Calculated properties

| crystal | symmetry | system | theory | remark | result |
|---|---|---|---|---|---|
| ordered In0.5Al0.5As0.5Sb0.5 | R3m, #160 | - | optB88-vdW | doubtful | DOS near E_F (about ±0.2 eV) 0.037 states/eV per atom |
| RuRhAl2(110) surface | P4/mmm, #123 | 6.3 Å thick layer | r2SCAN meta-GGA | doubtful | DOS near E_F (about ±0.2 eV) 0.624 states/eV per atom |
| AuCuSn8(010) surface | C222, #21 | 17.4 Å thick layer | r2SCAN meta-GGA | doubtful | DOS near E_F (about ±0.2 eV) 0.452 states/eV per atom |
| BiPd(11-20) surface | P63/mmc, #194 | 8.5 Å thick layer | GGA-PBEsol | - | DOS near E_F (about ±0.2 eV) 0.510 states/eV per atom |
| InSbTe3 | C2/m, #12 | 2D form, 2-layer stack | r²SCAN+D3(BJ) | doubtful | DOS near E_F (about ±0.2 eV) 0.083 states/eV per atom |
| ZrSi2(001) surface | Cmcm, #63 | 11.0 Å thick layer | PBE+rVV10L | - | DOS near E_F (about ±0.2 eV) 0.285 states/eV per atom |
| ordered Ta0.5Nb0.5C | P4/mmm, #123 | - | DFT-LDA | - | DOS near E_F (about ±0.2 eV) 0.330 states/eV per atom; avg. Fermi velocity v_F 8.760 10⁵ m/s; G_H 254.2 GPa; Hill-averaged Young's modulus 613.7 GPa; single-crystal elastic constant C11 667.6 GPa; single-crystal elastic constant C12 263.4 GPa |
| W4Mo | R-3m | (0001) surface, 18.2 Å film | r2SCAN meta-GGA | - | DOS near E_F (about ±0.2 eV) 0.444 states/eV per atom |
| Fe2Ni3 | - | (001)-cut slab, ~13 Å slab cut parallel to {110} of the cubic parent structure, with Pt occupying the outermost Ni sites | GGA-PBE | - | DOS near E_F (about ±0.2 eV) 0.939 states/eV per atom; spin polarization around the Fermi energy -63.95 %; largest single-site spin moment (m_max) 2.844 Bohr magnetons |
| Ta2NbGe6 | - | (001)-cut slab, approximately 14 Å in thickness, {0001}-oriented in the parent hexagonal frame, tungsten in place of the outermost tantalum | optB86b-vdW | - | DOS near E_F (about ±0.2 eV) 0.532 states/eV per atom |
| CaNi2Si2(100) surface | I4/mmm, #139 | 3.9 Å thick layer | GGA-PBEsol | - | DOS near E_F (about ±0.2 eV) 0.785 states/eV per atom |
| Li3Ag(110) surface | Fm-3m, #225 | 6.8 Å thick layer | GGA-PBEsol | doubtful | DOS near E_F (about ±0.2 eV) 0.391 states/eV per atom |